With r²SCAN+rVV10, we obtain for BaP4Te2 (101) (space group Pnma) (terminated by a half layer of Te, with Ba beneath) a depth of empty surface states below the conduction band minimum of 0.16 eV and a mean tensile surface stress (τ11 + τ22)/2 of 0.5 N/m.
Calculations on the (100) surface of Mg2AsN3 (space group Cmc21) (ending in Mg over N) with DFT-r2SCAN yield a depth of empty surface states below the conduction band minimum of 0.37 eV and a mean tensile surface stress (τ11 + τ22)/2 of 1.2 N/m.
Calculations on clinopyroxene CaCoSi2O6 (110) (terminated by O (out of SiO2), with SiO (out of SiO2) and O beneath) with r²SCAN+U yield a depth of empty surface states below the conduction band minimum of 0.48 eV and a mean tensile surface stress (τ11 + τ22)/2 of 2.3 N/m.
Calculations on Sr2Cu2CoO2Se2 (001) (space group I4/mmm) (terminated by a half layer of Cu, with Se beneath) with DFT-r2SCAN yield a depth of empty surface states below the conduction band minimum of 0.12 eV and a mean tensile surface stress (τ11 + τ22)/2 of 0.1 N/m.
Calculations on olivine Mn2GeO4 (110) (terminated by 2 O, with GeO beneath) with r²SCAN+U yield a depth of empty surface states below the conduction band minimum of 0.61 eV and a mean tensile surface stress (τ11 + τ22)/2 of 2.6 N/m.
Calculations on Ni3Se4O10Cl2 (11-1) (space group C2/m) (Cl-terminated, with Ni beneath) with r²SCAN+U yield a depth of empty surface states below the conduction band minimum of 0.33 eV and a mean tensile surface stress (τ11 + τ22)/2 of 0.3 N/m.
Calculations on Ba2InO3F (102) (space group P4/nmm) (O-terminated, with In (out of InO), a half layer of Ba, O, O (out of InO) and F beneath) with DFT-r2SCAN yield a depth of empty surface states below the conduction band minimum of 1.59 eV and a mean tensile surface stress (τ11 + τ22)/2 of 0.8 N/m.
Calculations on Sr2Cu2ZnO2S2 (103) (space group I4/mmm) (terminated by a half layer of ZnO, with Sr beneath) with DFT-r2SCAN yield a depth of empty surface states below the conduction band minimum of 0.16 eV and a mean tensile surface stress (τ11 + τ22)/2 of 1.5 N/m.